{"compound": "Zr₂Nb₃Ru", "space_group": "P6₃/mmc", "system": "99Ru Mössbauer spectrum", "method": "r2SCAN", "isomer shift at Ru nuclei with respect to a metallic Ru absorber [mm/s]": 0.21, "quadrupole coupling eQV_zz at the Ru site [mm/s]": 0.58, "electric field gradient V_zz at Ru [×10²¹ V/m²]": 7.48, "EFG asymmetry parameter η at the Ru site": 0.00}
{"compound": "Zr₃RuS₆", "space_group": "R3̄", "system": "99Ru Mössbauer spectrum", "method": "r2SCAN", "isomer shift at Ru nuclei with respect to a metallic Ru absorber [mm/s]": -0.73, "quadrupole coupling eQV_zz at the Ru site [mm/s]": 0.16, "electric field gradient V_zz at Ru [×10²¹ V/m²]": 2.04, "EFG asymmetry parameter η at the Ru site": 0.00}
{"compound": "pyrochlore Cd₂Ru₂O₇", "system": "99Ru Mössbauer spectrum", "method": "r2SCAN", "isomer shift at Ru nuclei with respect to a metallic Ru absorber [mm/s]": 0.06, "quadrupole coupling eQV_zz at the Ru site [mm/s]": 0.12, "electric field gradient V_zz at Ru [×10²¹ V/m²]": 1.49, "EFG asymmetry parameter η at the Ru site": 0.77}
{"compound": "CsTlRuO4", "space_group": "I-4", "system": "99Ru Mössbauer spectrum", "method": "r2SCAN+rVV10", "isomer shift at Ru nuclei with respect to a metallic Ru absorber [mm/s]": 0.44, "quadrupole coupling eQV_zz at the Ru site [mm/s]": 0.23, "electric field gradient V_zz at Ru [×10²¹ V/m²]": 2.93, "EFG asymmetry parameter η at the Ru site": 0.00}
{"compound": "YRu4Sn6", "space_group": "I-42m", "system": "99Ru Mössbauer spectrum", "method": "r2SCAN", "isomer shift at Ru nuclei with respect to a metallic Ru absorber [mm/s]": -0.50, "quadrupole coupling eQV_zz at the Ru site [mm/s]": 0.42, "electric field gradient V_zz at Ru [×10²¹ V/m²]": 5.45, "EFG asymmetry parameter η at the Ru site": 0.23}
{"compound": "(NO2)RuF6", "space_group": "Cmmm", "system": "99Ru Mössbauer spectrum", "method": "r2SCAN+rVV10", "isomer shift at Ru nuclei with respect to a metallic Ru absorber [mm/s]": 0.08, "quadrupole coupling eQV_zz at the Ru site [mm/s]": -0.20, "electric field gradient V_zz at Ru [×10²¹ V/m²]": -2.57, "EFG asymmetry parameter η at the Ru site": 0.34}
{"compound": "ScMnRuSi2", "space_group": "I-4m2", "system": "99Ru Mössbauer spectrum", "method": "r2SCAN", "isomer shift at Ru nuclei with respect to a metallic Ru absorber [mm/s]": -0.22, "quadrupole coupling eQV_zz at the Ru site [mm/s]": 0.31, "electric field gradient V_zz at Ru [×10²¹ V/m²]": 3.96, "EFG asymmetry parameter η at the Ru site": 0.00}
{"compound": "La₂RuIn", "space_group": "Amm2", "system": "99Ru Mössbauer spectrum", "method": "r2SCAN", "isomer shift at Ru nuclei with respect to a metallic Ru absorber [mm/s]": -0.42, "quadrupole coupling eQV_zz at the Ru site [mm/s]": -0.65, "electric field gradient V_zz at Ru [×10²¹ V/m²]": -8.39, "EFG asymmetry parameter η at the Ru site": 0.78}
{"compound": "MgRu2P2", "space_group": "I4/mmm", "system": "99Ru Mössbauer spectrum", "method": "r2SCAN", "isomer shift at Ru nuclei with respect to a metallic Ru absorber [mm/s]": -0.42, "quadrupole coupling eQV_zz at the Ru site [mm/s]": -0.01, "electric field gradient V_zz at Ru [×10²¹ V/m²]": -0.089, "EFG asymmetry parameter η at the Ru site": 0.00}
{"compound": "Ni₂RuGa₃", "space_group": "P4/mmm", "system": "99Ru Mössbauer spectrum", "method": "r2SCAN", "isomer shift at Ru nuclei with respect to a metallic Ru absorber [mm/s]": -0.59, "quadrupole coupling eQV_zz at the Ru site [mm/s]": 0.21, "electric field gradient V_zz at Ru [×10²¹ V/m²]": 2.74, "EFG asymmetry parameter η at the Ru site": 0.00}
{"compound": "Y₂Ni₃RuSi₄", "space_group": "P4̄m2", "system": "99Ru Mössbauer spectrum", "method": "r2SCAN", "isomer shift at Ru nuclei with respect to a metallic Ru absorber [mm/s]": -0.20, "quadrupole coupling eQV_zz at the Ru site [mm/s]": -0.07, "electric field gradient V_zz at Ru [×10²¹ V/m²]": -0.88, "EFG asymmetry parameter η at the Ru site": 0.00}
{"compound": "Nb₆RuIr₅", "space_group": "C2/m", "system": "99Ru Mössbauer spectrum", "method": "r2SCAN", "isomer shift at Ru nuclei with respect to a metallic Ru absorber [mm/s]": -0.02, "quadrupole coupling eQV_zz at the Ru site [mm/s]": 0.46, "electric field gradient V_zz at Ru [×10²¹ V/m²]": 5.98, "EFG asymmetry parameter η at the Ru site": 0.09}
{"compound": "MgVCoRu", "space_group": "F4̄3m", "system": "99Ru Mössbauer spectrum", "method": "r2SCAN", "isomer shift at Ru nuclei with respect to a metallic Ru absorber [mm/s]": -0.02, "quadrupole coupling eQV_zz at the Ru site [mm/s]": -0.01, "electric field gradient V_zz at Ru [×10²¹ V/m²]": -0.172, "EFG asymmetry parameter η at the Ru site": 0.00}
{"compound": "La₂RuZn₆", "space_group": "C2/m", "system": "99Ru Mössbauer spectrum", "method": "r2SCAN", "isomer shift at Ru nuclei with respect to a metallic Ru absorber [mm/s]": -0.38, "quadrupole coupling eQV_zz at the Ru site [mm/s]": 0.43, "electric field gradient V_zz at Ru [×10²¹ V/m²]": 5.58, "EFG asymmetry parameter η at the Ru site": 0.11}
{"compound": "SrRu₂Ge₂", "space_group": "Fddd", "system": "99Ru Mössbauer spectrum", "method": "r2SCAN", "isomer shift at Ru nuclei with respect to a metallic Ru absorber [mm/s]": -0.39, "quadrupole coupling eQV_zz at the Ru site [mm/s]": 0.56, "electric field gradient V_zz at Ru [×10²¹ V/m²]": 7.20, "EFG asymmetry parameter η at the Ru site": 0.16}
{"compound": "RuIr₃Si₂", "space_group": "Pmc2₁", "system": "99Ru Mössbauer spectrum", "method": "r2SCAN", "isomer shift at Ru nuclei with respect to a metallic Ru absorber [mm/s]": -0.48, "quadrupole coupling eQV_zz at the Ru site [mm/s]": 0.19, "electric field gradient V_zz at Ru [×10²¹ V/m²]": 2.45, "EFG asymmetry parameter η at the Ru site": 0.62}